First-principles data

Calculations on the gas-phase reaction C₂H₃⁻ → CH₂ + CH⁻ (parent molecule: vinyl radical) with ωB97M-V//ωB97X-D3(BJ) (remark: not checked against measurements) yield a dissociation energy at 0 K of 6.51 eV.

With ωB97M-V//ωB97X-D3(BJ), we obtain for the gas-phase dissociation ZnCl(StBu)⁺ → Zn(StBu)⁺ + Cl (remark: not checked against measurements) a dissociation energy at 0 K of 3.20 eV.

Calculations on the gas-phase dissociation ZrMeF2⁻ → ZrMeF⁻ + F with ωB97M-V//ωB97X-D3(BJ) (remark: not checked against measurements) yield a dissociation energy at 0 K of 6.89 eV.

Calculations on the gas-phase dissociation CoCl2(C2H4)⁺ → CoCl(C2H4) + Cl⁺ with ωB97M-V//ωB97X-D3(BJ) (remark: not checked against measurements; a ground state's spin is unsure) yield a dissociation energy at 0 K of 6.45 eV.

Calculations on the gas-phase dissociation HfH(NMe2)⁺ → HfH⁺ + NMe2 with ωB97M-V//ωB97X-D3(BJ) (remark: not checked against measurements; spin-contaminated) yield a dissociation energy at 0 K of 4.44 eV.

Calculations on the gas-phase dissociation Ir(O2CH)⁺ → Ir + O2CH⁺ (rearranged) with ωB97M-V//ωB97X-D3(BJ) (remark: not checked against measurements) yield a dissociation energy at 0 K of 2.72 eV.

With ωB97M-V//ωB97X-D3(BJ), we obtain for TaHCl₄⁺ → TaHCl₃⁺ + Cl (gas phase) (remark: not checked against measurements) a dissociation energy at 0 K of 1.63 eV.

Calculations on the gas-phase dissociation BH(NMe2)⁻ → BH + NMe2⁻ with ωB97M-V//ωB97X-D3(BJ) (remark: not checked against measurements; the ion is at best metastable) yield a dissociation energy at 0 K of 4.06 eV.

Calculations on the gas-phase dissociation BCl2(OiPr)⁺ → BCl(OiPr) + Cl⁺ with ωB97M-V//ωB97X-D3(BJ) (remark: not checked against measurements) yield a dissociation energy at 0 K of 7.85 eV.

Calculations on the gas-phase reaction GeCl₃(NiPr₂)⁻ → GeCl₃ + NiPr₂⁻ with ωB97M-V//ωB97X-D3(BJ) (remark: not checked against measurements) yield a dissociation energy at 0 K of 3.64 eV.

Calculations on C₂N₂⁺ → NCC⁺ + N (gas phase) (parent molecule: cyanogen) with ωB97M-V//ωB97X-D3(BJ) (remark: not checked against measurements) yield a dissociation energy at 0 K of 6.40 eV.

With ωB97M-V//ωB97X-D3(BJ), we obtain for the gas-phase dissociation Pt(MeCp)⁻ (rearranged) → Pt⁻ + MeCp (remark: not checked against measurements) a dissociation energy at 0 K of 2.04 eV.

With ωB97M-V//ωB97X-D3(BJ), we obtain for the gas-phase dissociation CuCp(NMe3)⁺ → CuCp + NMe3⁺ (remark: not checked against measurements) a dissociation energy at 0 K of 2.56 eV.

Calculations on the gas-phase dissociation WCp2H2⁻ → WCp2H⁻ + H with ωB97M-V//ωB97X-D3(BJ) (remark: not checked against measurements; the ion is at best metastable) yield a dissociation energy at 0 K of 1.80 eV.

With ωB97M-V//ωB97X-D3(BJ), we obtain for the gas-phase dissociation Nb(OEt)4⁺ → Nb(OEt)3 + OEt⁺ (rearranged) (remark: not checked against measurements) a dissociation energy at 0 K of 5.17 eV.

Calculations on gas-phase bond cleavage in GaFI₂⁻ yielding GaI₂ + F⁻ with ωB97M-V//ωB97X-D3(BJ) (remark: not checked against measurements) yield a dissociation energy at 0 K of 3.75 eV.